DFT results

crystal, system, method, remark, NQCC C_Q for Ga-71 [MHz]
am-InGaZnO4, "Ga atom (bonded to 4 O at 1.83 to 1.87 Å), pristine structure from quench run 8", r2SCAN with semicore states, such values missed their lab check; a learned potential made the glass, 12.7